ordered CuGa$_{0.5}$Al$_{0.5}$TeSe (C2, No. 5) was studied in LDA+U, where its hole mass (harmonic mean over directions) equals 0.196 m_e.

Ba$_2$PdLi$_3$Ga$_4$ (P$\bar{4}$m2, No. 115) was studied in PBEsol, where its formation energy equals -0.33 eV per atom.

ordered RbI$_{1.5}$Br$_{0.5}$ (C2/m, No. 12) (at the lattice parameters of K$_2$I$_3$Br) was studied in DD-RSH-CAM, where its computed band gap equals 4.24 eV.

VNiAs (Pnma, No. 62) (uniaxial [100] strain of +1%) was studied in PBEsol, where its computed band gap equals 0.00 eV.

MgGaAlSe$_3$Te (P1, No. 1) was studied in LDA, where its volume equals 26.1 Å³ per atom.

Within PET-OMat-S (machine-learned potential), AgCr$_4$MnSe$_8$ (F$\bar{4}$3m, No. 216) (remark: without LO-TO splitting) is found to have a highest zone-center phonon frequency of 276 cm⁻¹.

Within PBEsol, Cu$_2$ZnSnS$_4$ (Aem2, No. 39) is found to have a density of states within about 0.4 eV of the Fermi level of 0.262 states/eV per atom.

Within SevenNet-l3i5 (machine-learned potential), Sc$_2$GeSe (Fmmm, No. 69) is found to have a volume of 21.0 Å³ per atom.